Calculated properties

Q: What does r²SCAN give for the (10-11) facet of hexagonal diamond (C) (4.8 Å film with H-terminated surfaces) (remark: doubtful: it includes the strain energy of another functional's geometry)?
A: The surface energy referenced to the bulk and molecular H2 is -0.948 J m-2.

Task: estimate the HSE06@PBE result for the (110) facet of GaAs (12.2 Å slab).
Answer: electron affinity 3.9 eV
Experiment gives it an electron affinity of 4.07 eV (single crystal, (110) face, photoelectric threshold minus gap).

Q: What does PBE+D4 give for Ag at the Ca position in alpha-CaF2 (on 1 of 8 sublattice sites)?
A: The M_tot per cell is 1 μ_B and the maximum site-projected spin moment is 0.600 μ_B.

Task: estimate the LAK result for Th2S3-type Ti2O3.
Answer: calculated Eg^dir 0.433 eV

Q: What does PBE give for TiNbRu4Al2 (P4/mmm) (remark: doubtful)?
A: The N(E) within ~0.4 eV of EF is 0.451 states/eV per atom.

Task: estimate the PBE result for the (010) surface of CuSe2 (Pnnm) (9.2 Å film).
Answer: electron work function 5.1 eV

Q: What does PET-OMat-S (machine-learned potential) give for a neutral Si vacancy defect (site 2 of 2) in ordered Ge0.5Si2.5N4 (I-4) (28-site supercell, all Δμ = 0 relative to the elemental phases)?
A: The formation enthalpy is 9.7 eV.

Q: What does r²SCAN give for the (001) facet of WMoC (P21212) (6.0 Å slab)?
A: The electron work function is 4.4 eV.

Task: estimate the PBE result for a neutral Al-on-In antisite (site 2 of 2) in In2Ga3AlN6 (P3m1) (36-atom cell, from the pure elements).
Answer: formation enthalpy -3.4 eV

Task: estimate the r²SCAN result for a two-dimensional crystal of ScSbSe2Te (R3m) (3-layer stack) (remark: doubtful).
Answer: electron work function 5.8 eV

Q: What does PBE give for aragonite-type SrCO3?
A: The calculated Eg^dir is 4.455 eV.

Task: estimate the PBEsol result for the (010) surface of CoFe (Cmmm) (12.0 Å film).
Answer: calculated band gap 0.0 eV
In the lab, bulk CoFe (phase not stated) shows a band gap of 0 eV (metallic, no gap).

Task: estimate the PBEsol result for the (100) facet of TaNbAsP (Imm2) (11.8 Å slab).
Answer: N(E) within ~0.2 eV of EF 0.454 states/eV per atom

Task: estimate the PBE result for the (11-20) facet of BiCu (P63/mmc) (8.8 Å slab).
Answer: surface energy per unit area 0.5 J m-2

Task: estimate the r²SCAN result for C at the N position (site 6 of 6) in ordered Ga0.5Al0.5N (P3m1) (on 1 of 24 sublattice sites).
Answer: unit cell dimension a 3.136 Å, c lattice constant 15.45 Å, mean dopant-site bond length (CN = 4) 1.951 Å and volume change per atom 0.540 %

Q: What does r2SCAN+D4 give for S at the Cl position (site 3 of 3) in Cs5RbCl6 (P-3m1) (on 1 of 18 sublattice sites)?
A: The M_tot per cell is 1 μ_B and the maximum site-projected spin moment is 0.839 μ_B.